formula; system; method; SiH2 group charge (Hirshfeld) [e]; NH group charge (Hirshfeld) [e]; Hirshfeld Nα − Nβ for the SiH2 group; Hirshfeld Nα − Nβ for the NH group
gaseous SiH2=NH⁻; doublet, anion of: silanimine; ωB97X-D3(BJ); -0.43; -0.57; 0.70; 0.30